Simulation summary

Within DFT (LDA), W2HfTiO8 (space group Cmm2) (remark: doubtful: it includes the strain energy of another functional's geometry) is found to have an E_mix (ref. WTiO₄ and WHfO₄, both P4̄21m) of 0.921 meV per atom. Li substituting for C in a sheet of C (1.39% Li) was studied in DFT (r2SCAN) (remark: doubtful), where its E_vac − E_F equals 3.83 eV. Within MACE-MPA-0 (machine-learned potential), Sr4NbSnTi2O12 (space group I4/mmm) is found to have a modulus of rigidity (Hill average) of 92.90 GPa, a Young's modulus (Voigt–Reuss–Hill average) of 233.6 GPa and a maximum zone-centre vibrational frequency of the computational cell of 771.9 1/cm. Within DFT (PBEsol), the (112̄0) facet of rhombohedral ordered In₀.₇₅Ga₀.₂₅P (space group R3m) (4.1 Å thick film) is found to have a CBM depth below vacuum of 3.71 eV. Within DFT (PBEsol), the (001) facet of orthorhombic Mg1 O5 Sn2 (space group Cmcm) (15.3 Å thick film) is found to have a specific surface energy of 1.77 J/m². The (110) surface of Ru2ZnSi (space group P4/mmm) (4.1 Å film) was studied in PET-OMAD-S (machine-learned potential), where its specific surface energy equals 2.13 J/m². The (010) surface of Ge2N2O (space group Cmc21) (11.7 Å film) was studied in DFT (LDA), where its CBM depth below vacuum equals 5.25 eV. Within DFT (PBE), Mg1 O1 (remark: doubtful: it includes the strain energy of another functional's geometry) is found to have a formation energy from the elements of -2.68 eV atom⁻¹. As measured, it has a formation enthalpy of -601.7 kJ/mol (NaCl type, 298 K). A (100) surface slab of Nb1 O4 Ti1 (thickness ≈ 10 Å, indexed as {110} in the underlying tetragonal cell, Se substituted for the outermost O) was studied in DFT (PBEsol), where its average nearest-neighbour interatomic distance equals 2.021 Å, its vertical distance between the top and bottom atoms equals 10.88 Å and its nearest-neighbor distance between a substituted site and the rest of the film equals 2.510 Å. A neutral Cu vacancy in Ag3CuI4 (space group P-43m) (32-atom cell) was studied in DFT (PBE), where its mean radial displacement of the defect's first coordination shell (positive outward) equals 0.065 Å and its largest host-atom relaxation distance equals 0.065 Å. A neutral O vacancy (site 1 of 2) in ScGe2NbO8 (space group I-4) (24-atom cell, from the pure elements) was studied in DFT (PBEsol), where its defect formation enthalpy ΔH_f equals 3.76 eV. A sheet of InGaS2 (space group R3m) (2 layers) was studied in rev-vdW-DF2, where its cleavage energy equals 0.27 J/m². Within PET-OMat-S (machine-learned potential), a germanium-for-silicon substitution (4-fold site) in γ-Si₃N₄ (sublattice concentration 1/12) is found to have a substitution energy E_sub of 2.06 eV. A neutral aluminum vacancy in rhombohedral Al1 Bi2 O6 Sc1 (space group R3) (40 atoms/cell) was studied in DFT (r2SCAN), where its maximum site-projected spin moment equals 0.052 μB. monoclinic ordered Ge₀.₅Si₀.₅O₂ (space group C2) was studied in DFT (PBEsol), where its formation energy from the elements equals -2.29 eV atom⁻¹. The (100) facet of monoclinic Au5 Li2 (space group C2/m) (14.0 Å thick film) was studied in DFT (PBEsol), where its density of electronic states g(E) within roughly 0.2 eV on either side of the Fermi level equals 0.275 states/eV per atom.